DFT results

| Crystal | Symmetry | Method | Result |
|---|---|---|---|
| Mg2Ni12P7 | No. 174 | r²SCAN | interband ε2 (0.5 eV) 74; interband ε2 (0.75 eV) 48; interband ε2 (1 eV) 38; interband ε2 (1.25 eV) 26; interband ε2 (1.5 eV) 19; interband ε2 (2 eV) 15 |
| Sc3Hf2Zn3 | Immm | r²SCAN | interband ε2 (3 eV) 15; interband ε2 (5 eV) 6.5 |
| TlSn2Br6 | No. 12 | r2SCAN+rVV10 | interband ε2 (3 eV) 0.68; interband ε2 (5 eV) 3.9 |
| Ca2Cu3Ga4Si | No. 115 | r²SCAN | interband ε2 (0.5 eV) 62; interband ε2 (0.75 eV) 63; interband ε2 (1 eV) 30; interband ε2 (1.25 eV) 15; interband ε2 (1.5 eV) 9.4; interband ε2 (2 eV) 16 |